Calculated properties

| compound | symmetry | theory | ΔE$_{f}$ [eV atom⁻¹] |
|---|---|---|---|
| orthorhombic Ir$_{5}$Mn | Cmmm | MACE-MPA-0 (machine-learned potential) | -0.11 |